Calculated properties

compound	case	functional	remark	result
m-zirconia	Y<sub>Zr</sub>-N<sub>O</sub> complex, charge +1, at a 3-fold site of O, C1 symmetry, local vibrational mode: the only one, mainly a stretch of O-N	r²SCAN	its lab check passed, but had no case like this	harmonic wavenumber 986 cm-1; harmonic wavenumber (¹⁵N in place of ¹⁴N at the defect's N) 968 cm-1; harmonic wavenumber (¹⁸O in place of ¹⁶O at an O 1.39 Å from the defect's N) 962 cm-1
the second intermediate in the aqueous oxidation of the Si-H bond of SiH(SiH3)(OH)-H (a cluster model of silicon) by peracetic acid	3 further explicit waters, etchant at 1 mol/L, multistep oxidation; at this point: adduct	ωB97M-V/SMD//B3LYP-D4	-	Si-H Wiberg bond order (bond to the leaving group) 0.92; intrinsic atomic orbital charge on the central Si 0.80 e; intrinsic atomic orbital charge on the leaving H -0.16 e
GaAs (gallium arsenide)	Li<sub>i</sub>-Cu<sub>Ga</sub> complex, charge -1, C3v symmetry	r²SCAN	-	bond length Li-Cu (at the defect, 64-site cell, one k-point) 2.397 Å; net spin moment 0 μB
gaseous RuCl3	name: ruthenium trichloride	binary-encounter-Bethe (BEB) theory on Hartree-Fock orbitals with an ωB97M-V threshold	not checked against measurements	total electron-impact ionization cross section at 10 eV 0.00501 Å²; total electron-impact ionization cross section at 12 eV 0.113 Å²; total electron-impact ionization cross section at 15 eV 1.31 Å²